Simulation summary

| Compound | Symmetry | Case | Theory | Remark | Result | expt. |
|---|---|---|---|---|---|---|
| Ag1 Bi1 Li2 S4 | I-42m | - | GGA-PBEsol | - | elastic stiffness c13 31.53 GPa; elastic stiffness c33 39.26 GPa; elastic stiffness c44 15.06 GPa; Poisson's ratio νH in the Hill approximation 0.366; longitudinal sound speed in the polycrystalline material 3.519 km/s; transverse sound velocity vt of the polycrystalline aggregate 1.620 km/s | - |
| As2 O3 | Pnma | - | mBEEF | - | calculated lowest direct bandgap 2.687 eV | As2 O3 (monoclinic, P21/c): band gap 4.0 eV |
| ordered Ge0.25Si0.75 | C2/m | - | r2SCAN+rVV10 | - | calculated electronic band gap 0.68 eV | - |
| Mg2 Mn5 Se2 Te5 | R3m | - | SevenNet-0 (machine-learned potential) | not the ground state | modulus of rigidity (Hill average) 9.92 GPa; polycrystalline Young's modulus (Hill) 27.58 GPa; elastic stiffness c11 60.99 GPa; elastic stiffness c12 34.48 GPa; elastic stiffness c13 31.46 GPa; elastic stiffness c33 61.15 GPa | - |
| Co2 Mo1 | Fd-3m | - | r²SCAN | - | volume 12.3 Å³/atom | - |
| In2 Lu1 N4 Sc1 | R-3m | - | WC | - | calculated lowest direct bandgap 1.634 eV | - |
| Sr2AlNbO6 | I4/m | +2.4% uniaxial strain along [110] | r²SCAN | doubtful | E(ε) − E(0) 4.932 meV per atom; stress along the uniaxial loading direction (positive for tension) 5.379 GPa | - |
| Si2 Ta3 Ti1 | Fmm2 | +0.5% biaxial strain in the (001) plane | r²SCAN | - | longest center-to-vertex distance in the Ti coordination polyhedron 3.310 angstrom; ε⊥ (normal to the (001) plane) -0.301 % | - |
| B4 Ca1 Sc1 | P6/mmm | - | revTPSS | - | calculated electronic band gap 0.00 eV | - |
| ordered Al0.25In0.75P0.75Sb0.25 | Pm | -2.4% uniaxial strain along [100] | r2SCAN+SOC | - | volume 26.2 Å³/atom | - |
| Au2 Mo1 Ta3 | Amm2 | - | HSE06 | - | calculated electronic band gap 0.00 eV | - |
| ZrTi4Mn | P-1 | - | HSE06 | - | near-Fermi-level density of states (DOS, window half-width ≈ 0.4 eV) 0.534 states/eV per atom | - |